First-principles data

Within r²SCAN0, Cu2CdIn2Se5 (Cm, No. 8) is found to have a calculated band gap Eg of 1.42 eV. Co2N (P-31m, No. 162) was studied in r2SCAN meta-GGA, where its average DOS within approximately ±0.2 eV of the Fermi level equals 0.914 states/eV per atom and its E − E(Pnnm) equals 9.93 meV per atom. Within PBEsol+SOC, MoVTe4 (P-3m1, No. 164) (biaxial ε∥ = +1%, (0001) plane) is found to have an average DOS within approximately ±0.4 eV of the Fermi level of 0.357 states/eV per atom, a largest atomic spin magnetic moment of 0.928 μ_B and a magnitude of the largest atomic orbital magnetic moment of 0.001 μ_B. Mn4FePd3 (Pmmm, No. 47) was studied in r2SCAN meta-GGA, where its average DOS within approximately ±0.2 eV of the Fermi level equals 0.583 states/eV per atom, its electron spin polarization in an energy window around EF equals -53.82 % and its largest atomic spin magnetic moment equals 4.030 μ_B. ordered In0.4Ga0.6N (R3m, No. 160) (+0.5% uniaxial deformation along [11-20]) was studied in r2SCAN meta-GGA, where its E(ε) − E(0) equals 0.191 meV per atom and its uniaxial tensile stress (negative in compression) equals 1.041 GPa. Within TASK, LiAgIn2Se4 (I-4) (+1% biaxial strain in the (100) plane) is found to have a calculated minimum vertical band gap of 1.995 eV. anti-CdI2-type Ti2O (+1% axial strain along [0001] at fixed cross-section) was studied in PBEsol+DMFT, where its largest lasting magnetic moment of any d shell in the paramagnetic regime equals 0.076 μ_B, its max. instantaneous d moment equals 1.577 μ_B and its m*/m_band equals 1.228. Within r2SCAN meta-GGA, In6AlP5Sb2 (R3m, No. 160) (biaxial ε∥ = -1.2%, (0001) plane) is found to have an average volume per atom of 27.0 Å^3/atom.